DFT results

HSE run on PoCl in #12 finished: calculated smallest direct gap = 1.02 eV, bandgap calculated with spin–orbit coupling (SOC) = 0.79 eV, calculated lowest direct energy gap with spin–orbit effects = 0.79 eV
r²SCAN run on GdTbAg2Se4 in #35 finished: conduction-band effective mass = 0.40 mₑ
r²SCAN+rVV10 run on Ag4BiF7 in #12 finished: calculated smallest direct gap = 1.79 eV, bandgap calculated with spin–orbit coupling (SOC) = 1.28 eV
r²SCAN run on Ni5Cu in #38 finished: calculated E_gap = 0.00 eV
r²SCAN+U run on K2Cu3RuF12 in #166 finished: average K Bader charge = 0.94 e, average Cu Bader charge = 1.45 e, average Ru Bader charge = 2.19 e, average F Bader charge = -0.70 e
r²SCAN run on LaYCo2Ga2 in P-3m1 finished: La-site V_zz = -11.5 ×10²¹ V/m², EFG asymmetry parameter η at the La site = 0.36, magnitude of C_Q(La) = 57.4 MHz, highest nuclear quadrupole resonance frequency of lanthanum = 12.1 MHz, Y-site V_zz = -4.95 ×10²¹ V/m², EFG asymmetry parameter η at the Y site = 0.01
r²SCAN run on Cu3ScO6 in Cmmm finished: average QTAIM atomic volume of Cu = 8.7 Å^3, average QTAIM atomic volume of Sc = 8.3 Å^3, average QTAIM atomic volume of O = 11.2 Å^3
r²SCAN run on Ti2OsPdSb2 in #122 finished: m_n* parallel to the (001) plane = 1.3 mₑ, effective mass of electrons along the crystallographic c axis = 2.2 mₑ